Simulation summary

MgO4Sn3 (space group Amm2), applied [010]–[100] shear of +4.5% / rVV10 / strain energy: 9.129 meV/atom / τ_shear: 3.515 GPa
stannite-type CZGeS, (001) biaxial strain, ε = -1% / r2SCAN / strain energy: 1.191 meV/atom / ⟨σ∥⟩ (tension positive): -1.047 GPa
Ge5SiSn4 (space group Imm2), -3% (010) biaxial strain, out-of-plane dimension fixed / MACE-MPA-0 (machine-learned potential) / strain energy: 20.38 meV/atom / ⟨σ∥⟩ (tension positive): -4.382 GPa
MgO2Zn (space group Pmmn), (100) biaxial strain, ε = +1% / PET-MAD-S 1.6 (machine-learned potential) / strain energy: 2.122 meV/atom / ⟨σ∥⟩ (tension positive): 3.484 GPa